Simulation summary

[r²SCAN+rVV10] amorphous Ta0.61Sr0.39Ox (remark: a learned potential made the glass; this method failed its lab check; its conductivities tend to be low): Allen-Feldman thermal conductivity (100 K) = 0.339 W/(m K), Allen-Feldman thermal conductivity (150 K) = 0.432 W/(m K), Allen-Feldman thermal conductivity (200 K) = 0.498 W/(m K), Allen-Feldman thermal conductivity (250 K) = 0.545 W/(m K), Allen-Feldman thermal conductivity (400 K) = 0.625 W/(m K), Allen-Feldman thermal conductivity (500 K) = 0.650 W/(m K)
[r²SCAN+rVV10] amorphous Sn–Ge–Sb–Se (5 at.% Sn, 22 at.% Ge, 14 at.% Sb and 59 at.% Se) (remark: a learned potential made the glass): electronic dielectric constant = 8.95, static dielectric constant = 18.3
[r²SCAN+rVV10] amorphous SiPOx (Si:P = 80:20) (remark: a learned potential made the glass; this method failed its lab check; its conductivities tend to be low): Allen-Feldman thermal conductivity (100 K) = 0.430 W/(m K), Allen-Feldman thermal conductivity (150 K) = 0.596 W/(m K), Allen-Feldman thermal conductivity (200 K) = 0.713 W/(m K), Allen-Feldman thermal conductivity (250 K) = 0.798 W/(m K), Allen-Feldman thermal conductivity (400 K) = 0.952 W/(m K), Allen-Feldman thermal conductivity (500 K) = 1.01 W/(m K)
[r²SCAN+rVV10] amorphous Si-Ca-O-N (cation ratio Si:Ca = 75:25, N/(N+O) = 0.18) (remark: a learned potential made the glass): Cahill-Pohl minimum thermal conductivity at 300 K = 1.1 W/(m K), Cahill-Pohl minimum thermal conductivity at high temperature = 1.3 W/(m K), longitudinal speed of sound = 6.20 km/s, transverse speed of sound = 3.47 km/s